Computed values

NiSi2 (nickel disilicide) (space group Fm-3m, #225), Cu randomly substituted for Si, 12.1 per 100 lattice sites, or 18% of the Si sites; DFT (PBEsol); d_min(Cu–Cu) 2.60 Å; d_min(Cu–Ni) 2.32 Å; d_min(Cu–Si) 2.46 Å; d_min(Ni–Ni) 3.54 Å; d_min(Ni–Si) 2.21 Å; d_min(Si–Si) 2.57 Å
gas-phase reaction SiHCl3 + CH3CH2OH → SiCl3OCH2CH3 + H2; transition-state theory with Eckart tunneling on PW6B95-D3(BJ)//ωB97X-D3(BJ) (remark: the same calculation in ωB97M-V missed its lab check on rates); base-10 logarithm of the limiting high-pressure rate constant k_∞ in cm³ molecule⁻¹ s⁻¹ at 100 °C -29.9; base-10 logarithm of the limiting high-pressure rate constant k_∞ in cm³ molecule⁻¹ s⁻¹ at 200 °C -26.8; base-10 logarithm of the limiting high-pressure rate constant k_∞ in cm³ molecule⁻¹ s⁻¹ at 300 °C -24.8; base-10 logarithm of the limiting high-pressure rate constant k_∞ in cm³ molecule⁻¹ s⁻¹ at 400 °C -23.3